Computed values

amorphous InGaZnO4 (cooled at 270 K/ps), In atom (bonded to 5 O; 2.67 Å from the defect) at an O vacancy holding one H (charge +1; as H on metal; the missing O was bonded to 2 In and 1 Ga; nearest metals Ga at 1.5 Å, In at 2.2 Å, In at 2.7 Å, Ga at 3.5 Å and Ga at 3.6 Å) by r2SCAN (remark: such values missed their lab check, which had only other elements; a learned potential made the glass) -> ¹¹⁵In NMR quadrupolar coupling parameter C_Q 172 MHz, quadrupole asymmetry parameter η 0.81